[DFT (PBEsol)] ReB2-type RuB₂(101̄0), 10.0 Å thick layer (remark: doubtful): density of states within about 0.2 eV of the Fermi energy = 0.364 states/eV per atom
[DFT (PBEsol)] MnWPtNi (Pmmm): lattice parameter a = 3.551 Å, unit cell dimension b = 3.709 Å, c = 3.914 Å, mass per unit volume = 15.87 g cm⁻³, mean distance to the closest neighbouring atom = 2.567 Å, avg. distance from W to its 12 NNs = 2.635 Å
[DFT (r2SCAN)] In₃Al₂As₄Sb(010) (Imm2), 6.4 Å thick layer: computed direct band gap = 0.826 eV
[DFT (r2SCAN)] Pd₉AuSn₂ (P4/mmm): lattice parameter a = 4.012 Å, c = 11.82 Å
[DFT (PBEsol)] NiTa2O6 (P42/mnm), (100) surface, 9.5 Å film: net magnetization = 0.2 μB/atom
[hybrid DFT (HSE06)] Zr₅Ru₆Al (C2/m), Hf_Zr defect (site 3 of 3), sublattice concentration 1/10: energy of substitution = -0.3 eV
[HSE12s] Hf₂ZrSiC₄(112̄0) (P3m1), 8.7 Å thick layer: conduction band minimum below the vacuum level = 2.4 eV
[DFT (PBEsol)] Nb₃Al₂C (P4₁32), P_C defect, sublattice concentration 1/4: computed HOMO-LUMO gap = 0.000 eV